Calculations on a Hg_Al center in tetragonal Ga₂AlPAs₂ in I4̄m2 (on 1 of 5 sublattice sites) with DFT-PBEsol yield a ΔE_sub of 1.94 eV.
Calculations on an As_S center in trigonal NbMoSSe₃ in P3m1 (on 1 of 4 sublattice sites) with PBE+D3(BJ) yield a ΔE_sub of 2.15 eV.
With DFT-PBEsol, we obtain for a P_Ge center in cubic Sn₅Ge₃ in P4̄3m (on 1 of 12 sublattice sites) a ΔE_sub of 0.25 eV.
Calculations on Zn substituting for Co (next to 6 Co, 1 Ge and 6 Si) in Co4GeSi3 in R3 (1 in 16) with DFT-PBEsol yield a ΔE_sub of 2.35 eV.
With DFT (LDA), we obtain for a Sn_Bi center in rhombohedral BiRuO₃ in R3c (on 1 of 6 sublattice sites) (remark: doubtful: it includes the strain energy of another functional's geometry) a ΔE_sub of -0.52 eV.
Calculations on a S_Se center in trigonal PtSeTe in P3m1 (on 1 of 9 sublattice sites) with MACE-MPA-0 (machine-learned potential) (remark: doubtful: it includes the strain energy of another functional's geometry) yield a ΔE_sub of 0.31 eV.
With PBE+D3(BJ), we obtain for an As_Se center in trigonal Ga₄SeS₃ in P3m1 (-2.4% biaxial strain in the (0001) plane, 1/4 doping) (remark: doubtful) a ΔE_sub of 1.66 eV.
Calculations on a Ge_B center in rhombohedral AlBSb₂ in R3m (on 1 of 7 sublattice sites) with DFT (LDA) (remark: doubtful: it includes the strain energy of another functional's geometry) yield a ΔE_sub of -0.92 eV.
With DFT-r2SCAN, we obtain for a Sb_Ti center in cubic strontium titanium oxide (on 1 of 7 sublattice sites) a ΔE_sub of 6.37 eV.
Calculations on a B_C center in rhombohedral Ti₃AlC in R3̄m (on 1 of 7 sublattice sites) with DFT-r2SCAN yield a ΔE_sub of 1.16 eV.
Calculations on a Ga_Ge center (next to 3 Ag and 6 Y) in trigonal YAgGe in P31m (on 1 of 9 sublattice sites) with DFT-PBEsol yield a ΔE_sub of 0.70 eV.
Calculations on a Bi_Sn center in rhombohedral cadmium tin diphosphide in R3m (on 1 of 7 sublattice sites) with MACE-MPA-0 (machine-learned potential) yield a ΔE_sub of 0.53 eV.
With PET-OMat-S (machine-learned potential), we obtain for Si substituting for P in Y2PF3 in Cmmm (1 in 4) a ΔE_sub of 2.53 eV.
With DFT-PBE, we obtain for an Al_Si center in tetragonal Ge₅Si in I4̄m2 (on 1 of 5 sublattice sites) (remark: doubtful) a ΔE_sub of 0.25 eV.
Calculations on a Nb_V center in orthorhombic VWN₂ in Imm2 (on 1 of 8 sublattice sites) with DFT-PBEsol yield a ΔE_sub of 0.53 eV.
Calculations on Sn substituting for Al (4-fold site) in Al2CS in P3m1 (1 in 18) with PBE+D3 (remark: doubtful: it includes the strain energy of another functional's geometry) yield a ΔE_sub of 3.46 eV.
Calculations on a Te_As center (site 2 of 3) in rhombohedral Ga₄As₃Sb in R3m (on 1 of 12 sublattice sites) with PET-MAD-S 1.6 (machine-learned potential) yield a ΔE_sub of 0.35 eV.
With DFT-PBEsol, we obtain for Hf substituting for Te in Cs2TeI6 in Fm-3m (1 in 4) a ΔE_sub of -3.83 eV.
Calculations on an As_Si center (site 2 of 5) in monoclinic Ge₉Si₅ in Cm (on 1 of 15 sublattice sites) with PET-OMAD-S (machine-learned potential) yield a ΔE_sub of 0.48 eV.
With SevenNet-l3i5 (machine-learned potential), we obtain for Ge substituting for P in hexagonal Na3P in P63/mmc (1 in 6) a ΔE_sub of 1.33 eV.
Calculations on a Ga_Al center (next to 9 Al and 2 Ru) in orthorhombic RuCuAl₁₂ in Amm2 (on 1 of 48 sublattice sites) with DFT-PBEsol yield a ΔE_sub of 0.19 eV.
With DFT-r2SCAN, we obtain for Y substituting for Sc in LiSc2Pt in Fm-3m (1 in 16) a ΔE_sub of 0.29 eV.
Calculations on a C_N center (site 1 of 8) in monoclinic GeSi₅N₈ in Pm (on 1 of 24 sublattice sites) with DFT-PBE (remark: doubtful: it includes the strain energy of another functional's geometry) yield a ΔE_sub of 3.31 eV.
With MACE-MPA-0 (machine-learned potential), we obtain for P substituting for O in CuO in P42/mmc (1 in 16) a ΔE_sub of 2.21 eV.